{"formula": "a Si dangling bond (backed by two O and one Si) near the interface of SiO2 on Si(110)", "case": "1.4 Å into the amorphous SiO2 from interface 1, total charge +1, reaction: Si-H + H on an anion → bare Si + H2", "xc": "HISS", "remark": "one path at one site in one model; the same calculation in HSE06 missed its lab check", "forward barrier [eV]": 0.56, "reverse barrier [eV]": 0.41, "reaction energy (final less initial state) [eV]": 0.15}